Calculated properties

## La2SF4 (R-3m)
r2SCAN results
single-crystal elastic constant C11: 193 GPa
single-crystal elastic constant C12: 103 GPa
single-crystal elastic constant C13: 47.8 GPa
single-crystal elastic constant C33: 168 GPa
single-crystal elastic constant C44: 35.7 GPa
single-crystal elastic constant C14: 5.0 GPa

## BaMg₆Ag₄ (P-6m2, No. 187)
r2SCAN results
single-crystal elastic constant C11: 60.5 GPa
single-crystal elastic constant C12: 41.4 GPa
single-crystal elastic constant C13: 41.0 GPa
single-crystal elastic constant C33: 58.3 GPa
single-crystal elastic constant C44: 17.4 GPa

## Ag₃Au₄In₂ (C2/m, No. 12)
r2SCAN results
single-crystal elastic constant C46: -8.1 GPa

## La3Au2Ga4 (C2/m)
r2SCAN results
single-crystal elastic constant C44: 42.8 GPa
single-crystal elastic constant C55: 34.9 GPa
single-crystal elastic constant C66: 49.6 GPa
single-crystal elastic constant C15: -15.5 GPa
single-crystal elastic constant C25: -2.0 GPa
single-crystal elastic constant C35: -17.5 GPa